DFT results

When IrNi4 (space group I4/mmm) is calculated with SevenNet-l3i5 (machine-learned potential), the incompressibility is 214 GPa. We ran EAM (force field) on NiAg3 (space group P4/nmm, #129) and found that its incompressibility is 106 GPa. We ran GGA-PBEsol on KLu2NbO6 (space group P21/c) and found that its incompressibility is 118 GPa. We ran MEAM (force field) on Co3Ni2 (space group P4/mmm, #123) and found that its incompressibility is 204 GPa. When AuAlSe2 (space group R3m, #160) is calculated with SevenNet-0 (machine-learned potential), the incompressibility is 32 GPa. We ran PET-OMAD-S+D3(BJ) (machine-learned potential) on K2Li2HfS4 (space group C2/m, #12) (in the K2Li2HfSe4 lattice) and found that its incompressibility is 22 GPa. When Rh2CoPb (space group I4/mmm, #139) is calculated with r²SCAN (remark: doubtful: it relaxed to a cell whose proportions differ from the given one's by over 8%), the incompressibility is 175 GPa. We ran SevenNet-0+D3(BJ) (machine-learned potential) on TaMoReSe6 (space group Cm, #8) and found that its incompressibility is 52 GPa. When PtIn2 (space group I4/mcm, #140) is calculated with GGA-PBEsol, the incompressibility is 111 GPa. When BaGdS2 (space group R-3m, #166) is calculated with PET-OMat-S (machine-learned potential), the incompressibility is 57 GPa. We ran r²SCAN on Mn2Li3Au3 (space group Pmmm, #47) (remark: not the ground state) and found that its incompressibility is 63 GPa. We ran SevenNet-0 (machine-learned potential) on Ni7PtSn8 (space group P-3m1, #164) and found that its incompressibility is 107 GPa.